amorphous SiO2 with 4.1 OH per nm², reaction O-H* + Ru(dmpd)2 → O-Ru(dmpd)* + Hdmpd (Ru(dmpd)2 = bis(2,4-dimethylpentadienyl)ruthenium) at a full inhibitor layer of (dimethylamino)trimethylsilane (bound by SiMe3(NMe2) + H* → SiC3H9* + C2H7N; 2.8 per nm²), 1.45 nm² cell, gas at 10 Pa / transition-state theory on rev-vdW-DF2//r²SCAN+rVV10 (remark: not checked against measurements; from a constrained structure, not a true saddle; one patch of a glass that a learned potential made; the final products' energy is unknown; the slab has a lower form; with estimated vibrations) / log10 of the net rate per site in s⁻¹, ignoring competing reactions (150 °C): -37.1 / log10 of the net rate per site in s⁻¹, ignoring competing reactions (250 °C): -30.3 / log10 of the net rate per site in s⁻¹, ignoring competing reactions (350 °C): -25.7
a-Si₃N₄ surface bearing 4.3 NH₂ groups and 4.3 NH groups per nm², reaction Mo(CO)6 → Mo(CO)5* + CO at a full inhibitor layer of hexafluoroacetylacetone (enol) (bound by Hhfac + NH2* → C5HO2F6* + NH3; 1.7 per nm²), 1.16 nm² supercell, gas pressure 10 Pa / transition-state theory on rev-vdW-DF2//r²SCAN+rVV10 (remark: not checked against measurements; its edge-sharing tetrahedra may be unusually reactive; one patch of a glass that a learned potential made; the slab has a lower form; with estimated vibrations) / log10 of the net rate per site in s⁻¹, ignoring competing reactions (150 °C): -23.1 / log10 of the net rate per site in s⁻¹, ignoring competing reactions (250 °C): -18.8 / log10 of the net rate per site in s⁻¹, ignoring competing reactions (350 °C): -15.8
Ru (0001), bare, reaction [C2H5O]* + Hf(NEtMe)4 → NEtMe* + [C2H5O]Hf(NEtMe)3 (Hf(NEtMe)4 = tetrakis(ethylmethylamido)hafnium) at a full inhibitor layer of ethanol (bound by EtOH → C2H5O* + ½ H2; 5.7 per nm²), less one molecule per cell,, 1.57 nm² supercell, gas pressure 10 Pa / transition-state theory on rev-vdW-DF2//r²SCAN+rVV10 (remark: not checked against measurements; an unconfirmed saddle; the separated products may be too high; the top may be a constrained point on the way into the layer; with estimated vibrations) / log10 of the net rate per site in s⁻¹, ignoring competing reactions (150 °C): -19.8 / log10 of the net rate per site in s⁻¹, ignoring competing reactions (250 °C): -17.4 / log10 of the net rate per site in s⁻¹, ignoring competing reactions (350 °C): -15.7